Comparing methods with experiment: density

### Pb3O2(OH)2 (P-421c)
| source | value | notes |
|---|---|---|
| experiment | 7.592 g/cm³ | - |
| experiment | 7.41 g/cm³ | - |
| vdW-DF-cx | 7.76 g/cm³ | calculated |
| r²SCAN+rVV10 | 7.81 g/cm³ | calculated |

### TiSi2-type TiGe2
| source | value | notes |
|---|---|---|
| experiment | 6.69 g/cm³ | TiSi2 type, X-ray |
| DFT (LDA) | 7.09 g/cm³ | calculated |
| r²SCAN+rVV10 | 6.82 g/cm³ | calculated |
| DFT-PBE | 6.617 g/cm³ | calculated |

### rock-salt RbBr (Fm-3m)
| source | value | notes |
|---|---|---|
| experiment | 3.35 g/cm³ | cubic, 298 K |
| experiment | 3.36 g/cm³ | - |
| experiment | 3.359 g/cm³ | rock salt, single crystal, 295 K, X-ray density |
| experiment | 3.41 g/cm³ | - |
| DFT-PBE | 3.177 g/cm³ | calculated |
| DFT-PBEsol | 3.421 g/cm³ | calculated |
| DFT-r2SCAN | 3.305 g/cm³ | calculated |

### Ni(NO3)2·6H2O (P-1)
| source | value | notes |
|---|---|---|
| experiment | 2.05 g/cm³ | triclinic, 298 K |
| experiment | 2.1 g/cm³ | - |
| r²SCAN+U+rVV10 | 2.19 g/cm³ | calculated |

### wurtzite GaN (P63mc)
| source | value | notes |
|---|---|---|
| experiment | 6.15 g/cm³ | wurtzite, 300 K |
| experiment | 6.09 g/cm³ | wurtzite, 300 K |
| DFT-PBE | 5.909 g/cm³ | calculated |
| DFT-r2SCAN | 6.11 g/cm³ | calculated |
| DFT-HSE06 | 6.11 g/cm³ | calculated |

### CaEr2S4 (Pnma)
| source | value | notes |
|---|---|---|
| experiment | 5.18 g/cm³ | orthorhombic |
| DFT-r2SCAN | 5.16 g/cm³ | calculated |

### defect chalcopyrite CdGa2Te4 (I-4)
| source | value | notes |
|---|---|---|
| experiment | 5.771 g/cm³ | X-ray diffraction |
| experiment | 5.77 g/cm³ | defect chalcopyrite |
| experiment | 5.9 g/cm³ | defect chalcopyrite |
| DFT-HSE06 | 5.49 g/cm³ | calculated |
| DFT-PBE | 5.372 g/cm³ | calculated |
| DFT (LDA) | 5.95 g/cm³ | calculated |

### CaBPO5 (P3121)
| source | value | notes |
|---|---|---|
| experiment | 3.106 g/cm³ | hexagonal |
| experiment | 3.15 g/cm³ | trigonal, X-ray density |
| DFT-r2SCAN | 3.16 g/cm³ | calculated |

### marcasite-type RuSb2
| source | value | notes |
|---|---|---|
| experiment | 9.063 g/cm³ | loellingite, 298 K |
| experiment | 9.18 g/cm³ | loellingite, 298 K |
| DFT-r2SCAN | 8.87 g/cm³ | calculated |
| DFT-PBE | 8.728 g/cm³ | calculated |
| DFT-PBEsol | 9.083 g/cm³ | calculated |

### Hg2P2Se6 (C2/c)
| source | value | notes |
|---|---|---|
| experiment | 6.15 g/cm³ | monoclinic, calculated from X-ray cell |
| experiment | 6.2 g/cm³ | monoclinic, calculated from X-ray cell |
| DFT-PBE | 5.3 g/cm³ | calculated |
| r²SCAN+rVV10 | 6.11 g/cm³ | calculated |
| DFT-r2SCAN | 5.54 g/cm³ | calculated |

### K3Cr(CN)6 (P21/c)
| source | value | notes |
|---|---|---|
| experiment | 1.71 g/cm³ | - |
| DFT-r2SCAN | 1.77 g/cm³ | calculated |

### KW2O5(AsO4) (P212121)
| source | value | notes |
|---|---|---|
| experiment | 5.457 g/cm³ | orthorhombic, calculated from X-ray cell |
| DFT-r2SCAN | 5.37 g/cm³ | calculated |